formula  space group  system  theory  result
W2V2CN3  Pm  -  r²SCAN+rVV10  D(E) averaged from about 0.2 eV below to about 0.2 eV above EF 0.379 states/eV per atom
hexagonal Ru₂Rh  P6₃/mmc  -  vdW-DF-cx  D(E) averaged from about 0.2 eV below to about 0.2 eV above EF 0.984 states/eV per atom
tetragonal molybdenum digermanide  -  under uniaxial strain of +1.6% in the [001] direction  HSEsol  D(E) averaged from about 0.2 eV below to about 0.2 eV above EF 0.097 states/eV per atom; elastic strain energy 4.511 meV atom⁻¹; tension-positive uniaxial stress 5.967 GPa
cubic TaNb₃C₄  Pm3̄m  -  DFT (LDA)  D(E) averaged from about 0.2 eV below to about 0.2 eV above EF 0.349 states/eV per atom; shear modulus (VRH average) 216.0 GPa; isotropic Young's modulus in the Voigt–Reuss–Hill (VRH) scheme 535.0 GPa; C11 722.7 GPa; C12 149.4 GPa; C44 178.6 GPa